Simulation summary

Task: estimate the r2SCAN result for the CoPd2Pt2(0 0 1) surface (I4/mmm) (Pd-terminated, with Pt beneath).
Answer: moment within spheres of topmost atoms (Pt) 0.37 μB and moment within spheres of topmost atoms (Co) 2.27 μB

Q: What does HSE06 give for the PbFCl-type NdSeF(0 0 1) surface (Se-terminated, with Nd beneath, from the bulk band edges) (remark: 4f levels left out)?
A: The electron affinity is 4.9 eV.

Q: What does r2SCAN give for the ordered W0.5Mo0.5O3(1 0 0) surface (Amm2) (terminated by a half-occupied layer of O, with WO2 beneath, from the bulk band edges)?
A: The ionization energy is 8.0 eV.

Task: estimate the r2SCAN+rVV10 result for electron self-trapping in ordered Hg0.125Cd0.875Te (F-43m) (remark: no self-trapped carrier was found).
Answer: trapping energy 0.00 eV